{"compound": "Sc3PbC", "space_group": "Pm-3m", "method": "r²SCAN", "ρ [g/cm^3]": 6.26, "signed distance to the hull of all other phases (positive above) [meV per atom]": -50, "E_coh [eV per atom]": 5.32, "DOS at EF [per eV per atom]": 0.51}
{"compound": "Cu4Mo5O17", "space_group": "No. 2", "system": "molybdenum-site niobium (NbMo)", "method": "r2SCAN, against HSE06's band edges", "trap depth of the deepest defect level, relative to the nearest band edge [eV]": 0.83, "dopant acceptor ionisation energy from the valence-band edge [eV]": 0.84}